First-principles data

## imidazole adsorbed on hydroxylated α-Al2O3(0001), with 15.3 bridging OH per nm², coverage 0.73 per nm², intact
r2SCAN+rVV10 results
minimum non-bonding separation of adsorbate C from surface H: 2.35 Å

## 3-hexyne adsorbed on diamond(100)-(2×1), with one H on each dimer atom, coverage 0.99 per nm², intact
r2SCAN+rVV10 results
minimum non-bonding separation of adsorbate C from surface H: 2.75 Å

## CH4 on Si(100)-(2×1) bearing an OH–H pair on every dimer in the same-side (non-alternating) arrangement along the row, coverage 0.85 per nm², intact
r2SCAN+rVV10 results
minimum non-bonding separation of adsorbate C from surface H: 2.45 Å
maximum adsorption-induced C–H bond length change: 0.002 Å

## 1,3-dimethylimidazol-2-ylidene adsorbed on β-Si3N4(0001) with 6.0 F and 6.0 NH per nm², coverage 0.67 per nm², intact
r2SCAN+rVV10 results
minimum non-bonding separation of adsorbate C from surface H: 2.12 Å

## CO adsorbed on hydroxylated anatase TiO2(001), with 4.7 terminal OH per nm², coverage 0.78 per nm², intact
r2SCAN+rVV10 results
remark: the real surface's reconstruction is left out
minimum non-bonding separation of adsorbate C from surface H: 2.13 Å
maximum adsorption-induced C–O bond length change: -0.003 Å

## 3-hexyne adsorbed on α-cristobalite SiO2(101) with 2.4 OSiMe3 and 2.4 OH per nm², coverage 0.61 per nm², intact
r2SCAN+rVV10 results
remark: distant slab atoms move, so it may depend on the cell's size; one of several forms of this termination; at best metastable, as a reacted form is lower in r2SCAN+rVV10
minimum non-bonding separation of adsorbate C from surface H: 2.12 Å